Simulation summary

## β-Si3N4(0001) with surface densities of 6.0 nm⁻² for NH2 and 6.0 nm⁻² for NH, band of the rock of NH2 bonded to Si (the 2nd highest in wavenumber of 3 such; one mode per cell) at the reacting site after the step N-H* + Hf(NMe2)4 → N-Hf(NMe2)3* + HNMe2, A_cell = 1.5 nm²
r2SCAN+rVV10 results
remark: such values missed their lab check in r2SCAN+rVV10; the product may have lower forms
harmonic frequency of the deuterated isotopologue (D replacing H): 735 cm-1